{"formula": "tetragonal Si1 Ti3", "sg": "P42/n", "case": "(111)-oriented surface", "xc": "PBEsol", "workfunction [eV]": 3.67}
{"formula": "orthorhombic La3 Mg4 Si4", "sg": "Immm", "case": "(001)-oriented surface", "xc": "r2SCAN", "workfunction [eV]": 1.91}
{"formula": "rhombohedral Co4 Mn3 Si1", "sg": "R-3m", "case": "(11-20)-oriented surface", "xc": "r2SCAN", "workfunction [eV]": 4.50}
{"formula": "tetragonal Co1 Zr2", "sg": "I4/mcm", "case": "(100)-oriented surface", "xc": "r2SCAN", "workfunction [eV]": 3.68}
{"formula": "rhombohedral Nb3 O1", "sg": "R-3c", "case": "(20-25)-oriented surface", "xc": "r2SCAN", "workfunction [eV]": 3.67}
{"formula": "LiMg8Au6", "sg": "R-3", "case": "(0001) surface", "xc": "r2SCAN", "workfunction [eV]": 3.42}
{"formula": "C15 CaPt2", "case": "(111)-oriented surface", "xc": "r2SCAN", "workfunction [eV]": 3.03}
{"formula": "hexagonal Au1 Co1 O2", "sg": "P63/mmc", "case": "(10-10)-oriented surface, spin polarization neglected", "xc": "r2SCAN", "workfunction [eV]": 4.89}
{"formula": "tetragonal Au1 In2 Y1", "sg": "I4/mmm", "case": "(100)-oriented surface", "xc": "r2SCAN", "workfunction [eV]": 3.90}
{"formula": "monoclinic Ag5 Ga1", "sg": "C2/m", "case": "(100)-oriented surface", "xc": "r2SCAN", "workfunction [eV]": 4.58}
{"formula": "monoclinic Au2 La5", "sg": "C2/c", "case": "(11-1)-oriented surface", "xc": "r2SCAN", "workfunction [eV]": 2.77}
{"formula": "tetragonal Ge2 Nb1 Ni1", "sg": "P4/nmm", "case": "(102)-oriented surface", "xc": "r2SCAN", "workfunction [eV]": 4.44}
{"formula": "trigonal Co7 Ni2", "sg": "P-31m", "case": "(10-10)-oriented surface", "xc": "r2SCAN", "workfunction [eV]": 4.52}
{"formula": "monoclinic Al1 O5 Ti2", "sg": "C2/m", "case": "(201)-oriented surface", "xc": "r2SCAN", "workfunction [eV]": 3.45}
{"formula": "Pd5B", "sg": "C2/m", "case": "(151) surface", "xc": "r2SCAN", "workfunction [eV]": 5.04}
{"formula": "Gd2Cu2As3O", "sg": "P4/nmm", "case": "(104) surface", "xc": "r2SCAN", "workfunction [eV]": 4.18}